First-principles data

formula; functional; remark; result
(Al2O3)0.653(TiO2)0.347 glass; r2SCAN with HSE06's shift; a learned potential made the glass; "theoretical Tauc gap 4.441 eV; refractive index at 633 nm 1.847"
Ge19Sb34Te23Se24 glass (at.%); r2SCAN with HSE06's shift; "a learned potential made the glass; this method failed a lab check: Tauc gap, between like materials"; theoretical Tauc gap 0.666 eV
(Ga2O3)0.466(SiO2)0.366(In2O3)0.061(ZnO)0.107 glass; r2SCAN with HSE06's shift; a learned potential made the glass; "theoretical Tauc gap 3.729 eV; refractive index at 633 nm 1.773"
amorphous Ge25Sb24Se33Te18; r2SCAN with HSE06's shift; "a learned potential made the glass; this method failed a lab check: Tauc gap, between like materials"; theoretical Tauc gap 0.701 eV
amorphous Ta76Y13Hf11 oxide; r2SCAN with HSE06's shift; a learned potential made the glass; "theoretical Tauc gap 4.809 eV; refractive index at 633 nm 2.072"
Si13Se68S19 glass (at.%); r2SCAN with HSE06's shift; "a learned potential made the glass; this method failed a lab check: Tauc gap, between like materials"; theoretical Tauc gap 1.617 eV
HfO2-ZrO2 glass (molar ratio 84:16); r2SCAN with HSE06's shift; a learned potential made the glass; "theoretical Tauc gap 5.299 eV; refractive index at 633 nm 2.110"
amorphous Al54La39Ta7 oxide; r2SCAN with HSE06's shift; a learned potential made the glass; "theoretical Tauc gap 5.506 eV; refractive index at 633 nm 1.872"